Ti-Ag-Cu compound Ti4AgCu3 (space group Amm2), (001)-plane biaxial strain: +1% by PBEsol → longest Ag–neighbour distance in the first coordination sphere 2.720 angstrom, lattice strain Δd/d_0 of the (001) planes -1.147 %
RbNaH2O2 (space group Pm) by PBEsol → unit cell dimension a 4.214 angstrom, b 4.015 angstrom, c-axis lattice parameter 5.914 angstrom, D_calc 2.513 g/cm3, ⟨d_NN⟩ 1.485 angstrom, conventional-cell β 109.8 °
ZrSnS4 (zirconium tin sulfide), 2D slab by r2SCAN → electron affinity (EA) 6.3 eV
InGaAl2P4 (space group P-4m2) by r2SCAN → hole effective mass m_h* harmonically averaged over directions 0.293 m_0